## aqueous cleavage of the Si-Ge bond of Si(OH)2-Ge on an edge of a ten-atom cage cut from silicon and capped with H, as on a (100) face, with Si elsewhere (a cluster model of SiGe) by OH⁻, 3 further explicit waters, etchant at 1 mol/L, associative path
ωB97M-V/C-PCM//B3LYP-D4 results
remark: this method missed its lab check; in ωB97M-V/SMD it lies below a neighboring minimum, so is no barrier from that side
G_rel(TS2) at 25 °C (Si–Ge bond rupture, isolated reactants = 0): -19.1 kJ mol⁻¹

## scission of the B–O bond in the borosilicate glass model cluster B(OH)2-OSi(OH)3 by aqueous HF2⁻, 6 further explicit waters, etchant at 1 mol/L, associative path
ωB97M-V/C-PCM//B3LYP-D4 results
remark: this method missed its lab check; in ωB97M-V/SMD it lies below a neighboring minimum, so is no barrier from that side
Gibbs free energy change from the isolated reactants to the second transition state (hydrogen transfer) at 25 °C: 9.0 kJ mol⁻¹

## the aqueous cleavage of the Si-Ge bond of SiH(GeH3)(OH)-GeH3 (a cluster model of SiGe) by acid hydrolysis with H3O⁺, 3 further explicit waters, etchant at 1 mol/L, direct path with no adduct
ωB97M-V/SMD//B3LYP-D4 results
remark: this method missed its lab check; in ωB97M-V/SMD it lies below a neighboring minimum, so is no barrier from that side; probably too high, as the hydronium must stay beside the bond
Gibbs free energy of TS2 (2 H transfers) relative to the separated reactants at 25 °C: 113.0 kJ mol⁻¹

## Si-O bond breaking by H3PO4(aq) in SiO2 modeled as a Si(OH)3-OSiH3 cluster, no further explicit waters, etchant at 1 mol/L, associative path
r2SCAN-D4/SMD//B3LYP-D4 results
remark: this method missed its lab check; in ωB97M-V/SMD it lies below a neighboring minimum, so is no barrier from that side
G_rel(TS2) at 25 °C (Si–O bond rupture, isolated reactants = 0): 58.3 kJ mol⁻¹

## H3PO4 pathway for Si–O cleavage of the SiO_xN_y model cluster Si(OSiH3)2(NH2)-OSiH3 in water, 3 further explicit waters, etchant at 1 mol/L, associative path
ωB97M-V/C-PCM//B3LYP-D4 results
remark: this method missed its lab check; no saddle was found, so a constrained structure stands in for it
Gibbs free energy of TS2 (Si–O bond cleavage with H transfer) relative to the separated reactants at 25 °C: 32.2 kJ mol⁻¹

## the aqueous cleavage of the Si-O bond of Si(OH)3-OSi(CH3)3 (a cluster model of a silylated oxide or low-k film) by HF, 3 further explicit waters, etchant at 1 mol/L, associative path
LC-ωPBE-D3(BJ)/SMD//B3LYP-D4 results
remark: this method missed its lab check; in ωB97M-V/SMD it lies below a neighboring minimum, so is no barrier from that side
Gibbs free energy change from the isolated reactants to the second transition state (hydrogen transfer) at 25 °C: 47.7 kJ mol⁻¹

## Si–Si bond breaking by F⁻ attack on SiH2(SiH3)-SiH3 in water (cluster model for Si), 6 further explicit waters, etchant at 1 mol/L, associative path
ωB97M-V/C-PCM//B3LYP-D4 results
remark: this method missed its lab check; no saddle was found, so a constrained structure stands in for it
relative Gibbs energy of TS2 (Si-Si cleavage, 25 °C, separated reactants = 0): 89.3 kJ mol⁻¹
TS3 free energy referenced to the free reactants (Si-O bond making, 25 °C): 96.6 kJ mol⁻¹

## Si-O bond breaking by H3PO4(aq) in SiO2 modeled as a Si(OH)F2-OSiH3 cluster, 4 further explicit waters, etchant at 1 mol/L, associative path
LC-ωPBE-D3(BJ)/SMD//B3LYP-D4 results
remark: this method missed its lab check; in ωB97M-V/SMD it lies below a neighboring minimum, so is no barrier from that side
Gibbs free energy change from the isolated reactants to the second transition state (hydrogen transfer) at 25 °C: 32.7 kJ mol⁻¹

## aqueous reaction of H3PO4 with BF2-OSi(OH)3 (a model cluster for borosilicate glass) that breaks the B–O bond, 3 further explicit waters, etchant at 1 mol/L, associative path
r2SCAN-D4/SMD//B3LYP-D4 results
remark: this method missed its lab check; no saddle was found, so a constrained structure stands in for it
Gibbs free energy of TS2 (B–O bond cleavage with H transfer) relative to the separated reactants at 25 °C: 32.4 kJ mol⁻¹

## Si-N bond breaking by H2O (NH3-assisted, aqueous, Si3N4 cluster model Si(NH2)(OH)2-NHSiH3), 3 further explicit waters, etchant at 1 mol/L, associative path
ωB97M-V/C-PCM//B3LYP-D4 results
remark: this method missed its lab check; in ωB97M-V/SMD it lies below a neighboring minimum, so is no barrier from that side
Gibbs free energy change from the isolated reactants to the second transition state (hydrogen transfer) at 25 °C: 24.4 kJ mol⁻¹
G(TS5, Si–N cleavage) − G(separated reactants) at 25 °C: 29.5 kJ mol⁻¹

## aqueous-phase attack of the OH⁻ ion that cleaves the Si–N bond of SiF3-N(SiH3)2 (a cluster representing silicon nitride), 6 further explicit waters, etchant at 1 mol/L, associative path
LC-ωPBE-D3(BJ)/SMD//B3LYP-D4 results
remark: this method missed its lab check; in ωB97M-V/SMD it lies below a neighboring minimum, so is no barrier from that side
Gibbs free energy change ΔG on going from the separated reactants to the second TS (Si–O bond formation) at 25 °C: -34.8 kJ mol⁻¹
free energy of the Si–N bond-breaking transition state TS4 relative to the isolated reactants at 25 °C: -61.2 kJ mol⁻¹

## aqueous cleavage of the Sn-O bond of Sn(CH3)2(OH)-OSn(OH)2CH3 (a cluster model of a tin-oxo resist) by F⁻, 3 further explicit waters, etchant at 1 mol/L, a path on which the metal first binds the new group
ωB97M-V/C-PCM//B3LYP-D4 results
remark: this method missed its lab check; no saddle was found, so a constrained structure stands in for it; includes the metal's uptake of water; the metal may hold too few waters; forms with a further bridge, which can be much lower, were left out
G_rel(TS2) at 25 °C (Sn–O bond rupture, isolated reactants = 0): 8.2 kJ mol⁻¹

## Si-O bond cleavage in Si(CF3)(OH)2-OSiH3 by HF2⁻ in water (cluster model of a low-k film or silane monolayer), 3 further explicit waters, etchant at 1 mol/L, associative path
PBE0-D3(BJ)/SMD//B3LYP-D4 results
remark: this method missed its lab check; in ωB97M-V/SMD it lies below a neighboring minimum, so is no barrier from that side; the vibrations don't confirm a saddle
Gibbs free energy change from the isolated reactants to the second transition state (hydrogen transfer) at 25 °C: 14.9 kJ mol⁻¹

## aqueous oxidation of the Si-H bond of Si(SiH3)(CH3)(OH)-H (a cluster model of silicon with carbon) by peracetic acid, 3 further explicit waters, etchant at 1 mol/L, multistep oxidation
r2SCAN-D4/SMD//B3LYP-D4 results
remark: this method missed its lab check; in ωB97M-V/SMD it lies below a neighboring minimum, so is no barrier from that side
Gibbs free energy of TS2 (2 H transfers) relative to the separated reactants at 25 °C: 68.1 kJ mol⁻¹

## aqueous cleavage of the Ti-N bond of Ti(OH)3-NHTi(OH)3 (a cluster model of the oxidised surface of a nitride of Ti) by NH2OH (by its O), 3 further explicit waters, etchant at 1 mol/L, a path on which the metal first binds the new group
ωB97M-V/SMD//B3LYP-D4 results
remark: this method missed its lab check; no saddle was found, so a constrained structure stands in for it; includes the metal's uptake of water; the metal may hold too few waters; forms with a further bridge, which can be much lower, were left out
G_rel(TS2) at 25 °C (Ti–N bond rupture, isolated reactants = 0): -18.4 kJ mol⁻¹